Simulation summary

We ran r²SCAN molecular dynamics on one impact of a neutral 25 eV He atom on bare W(100) (incident along the normal, on a line that passes 1.45 Å from W at the top and 1.35 Å from W 1.5 Å below the top, slab at 0 K, depths below the host's highest atom, negative above it) (remark: one trajectory, not a mean) and found that its distance from the projectile to its nearest atom (at 12.1 fs) is 1.54 Å, its distance from the projectile to its nearest atom (at 14.4 fs) is 1.39 Å, its distance from the projectile to its nearest atom (at 25.6 fs) is 1.07 Å, its distance from the projectile to its nearest atom (at 56.6 fs) is 1.34 Å, its distance from the projectile to its nearest atom (at 134.8 fs) is 1.84 Å and its distance from the projectile to its nearest atom (at 258.9 fs) is 1.46 Å.
When one impact of a neutral 25 eV Kr atom on Si(100)-(2×1), with one H on each dimer atom (incident along the normal, on a line that passes 1.92 Å from Si 1.2 Å below the top and 0.14 Å from Si 2.5 Å below the top, slab at 0 K, depths below the host's highest atom, negative above it) is calculated with r²SCAN molecular dynamics (remark: one trajectory, not a mean), the distance from the projectile to its nearest atom (at 56.2 fs) is 1.88 Å, the distance from the projectile to its nearest atom (at 58.4 fs) is 1.88 Å, the distance from the projectile to its nearest atom (at 137.7 fs) is 3.35 Å, the distance from the projectile to its nearest atom (at 256.5 fs) is 2.74 Å, the distance from the projectile to its nearest atom (at 412.7 fs) is 3.11 Å and the distance from the projectile to its nearest atom (at 538.1 fs) is 2.98 Å.